At the HSE06+SOC level, a Si0.625Ge0.375/Si0.78125Ge0.09375Sn0.125 heterostructure, strained to Si0.25Ge0.75 (001) shows an electron barrier from the first layer into the second of 0.041 eV, a hole barrier from the first layer into the second of 0.025 eV, a calculated first layer's gap of 0.765 eV and a calculated second layer's gap of 0.832 eV.
At the r²SCAN+rVV10 level, Ir(111)/Sb2Te3(0001) (remark: this method failed a lab check: work of separation) shows a work of separation of 1.75 J/m².
At the r²SCAN+rVV10 with HSE06 band edges level, the Y2MoO6(100)/Rb3AuO(100) heterojunction shows a valence offset (film less substrate) of -2.36 eV and a conduction offset (film less substrate) of -0.01 eV.
At the DFT-r2SCAN level, an a-Y0.6Hf0.4O1.46N0.16 gate dielectric on WS2 monolayer (remark: a learned potential made the glass; this method failed its lab check) shows an insulator density of 6.776 g/cm³ and an insulator's optical permittivity of 4.233.
At the r²SCAN+rVV10 level, two-layer YTe2Se shows a normal stiffness of 58.8 GPa/nm, a shear stiffness of 15.4 GPa/nm and a gap between the layers' outermost nuclei of 3.727 Å.
According to r²SCAN with HSE06 band edges, W5Si3/InAs(001) (remark: this method failed its lab check) has an electron barrier of -0.29 eV and a hole barrier of 0.53 eV.
At the r²SCAN+rVV10 level, Pt3Sn(111) on HfO2(110) (polar orthorhombic hafnia structure) shows a spacing of 2.22 Å.
According to r²SCAN with HSE06 band edges, TiAl on O-terminated diamond(110) (remark: this method failed its lab check) has an electron barrier of 3.08 eV and a hole barrier of 2.22 eV.